First-principles data

Formula, System, Functional, Shortest Co-Si distance from the solute [Å], Shortest Co-Ti distance from the solute [Å], Bader charge of the Co solute [e], Hirshfeld magnetic moment of the Co solute [μB], Voronoi volume of the Co solute [Å³]
Co substituting for Si at the (101) twin boundary in C54 TiSi2, "most stable site, one solute atom per 0.80 nm², with a the shortest axis and c the longest", r2SCAN, 2.36, 2.57, -0.39, 1.55, 13.1